First-principles data

With PET-OMAD-S (machine-learned potential), we obtain for YCuS2 (C2/m) (remark: without LO-TO splitting) a top optical phonon of 339 cm-1. With SevenNet-0 (machine-learned potential), we obtain for Sn3Si3C4Ge2 (Pmm2) (remark: without LO-TO splitting) a top optical phonon of 790 cm-1.